Within HSE06, Cu$_{i}$ in rhombohedral BaTiO$_3$ (remark: a lower state may be missing; this method missed its lab check on levels) is found to have an emission width at 300 K (hole capture at charge +1) of 0.76 eV.
Pb on W's site in 2H-WS2 (space group P63/mmc) was studied in HSE06 (remark: a lower state may be missing), where its highest stable charge equals 0.00 e.